Simulation summary

crystal; symmetry; method; result
triclinic Ba2CrN3; P-1; r²SCAN; net spin moment 0.00 μB/atom
rhombohedral CuBe4N3; R-3m; r²SCAN; "G 131 GPa; Young's modulus 322 GPa"